First-principles data

Within r2SCAN meta-GGA, Mo₃LiCsO₁₀ in Pnma, no. 62 is found to have an electron effective mass for density of states calculations of 9.3 m0, an effective density of states for electrons at T = 300 K of 7.1e+20 per cm³, a gap to the next-higher conduction band of 0.00 eV, a m_h of 6.3 m0, a density-of-states mass m_d* for holes of 7.0 m0 and an effective density of states for holes at T = 300 K of 4.6e+20 per cm³. Within r2SCAN+rVV10, PuLaRb₂Se₄ in P2/m, no. 10 is found to have an effective density of states for holes at T = 300 K of 2.5e+20 per cm³, an E(VB) − E(VB−1) in the spin channel of the valence-band maximum of 0.00 eV and a splitting between the highest spin-up and highest spin-down valence states of 1.14 eV. MoRb₂S₃ in P1̄, no. 2 was studied in r2SCAN+rVV10, where its E(VB) − E(VB−1) in the spin channel of the valence-band maximum equals 1.09 eV. Within r2SCAN meta-GGA, BaAl₂O₇B₂ in R32, no. 155 is found to have a m* of holes parallel to the (001) plane of 13 m0 and a c-axis hole effective mass of 4.0 m0. Within r2SCAN meta-GGA, TaV5Pt2 in P-4m2 is found to have a resistivity–mean free path product along the worst axis of 17.8 ×10⁻¹⁶ Ω m². Rb₃PuO₄(OH)₂·3H₂O in C2/c, no. 15 was studied in r2SCAN+U, where its magnetic moment at the Pu site equals 0.96 Bohr magnetons. Within r2SCAN+rVV10, boron oxyfluoride (BOF) in Cm, no. 8 is found to have a distance between the nearest boron and fluorine atoms of 1.33 angstrom and a distance between the nearest boron and oxygen atoms of 1.37 angstrom. Ba₂PO₃N in Pnma, no. 62 was studied in r2SCAN meta-GGA, where its average electron effective mass equals 1.60 m0.